r²SCAN predicts that TiV4WB2 (Amm2) has a calculated bandgap of 0.00 eV.
r²SCAN gives MgVO2 (R-3m) a calculated bandgap of 2.03 eV.